Computed values

* Y3Pd in Pnma: linear response in LDA highest Stoner factor 0.75